Computed values

We ran r2SCAN+U+rVV10 on NiClF2 [R-3m, no. 166] and found that its volume is 16.4 Å³/atom.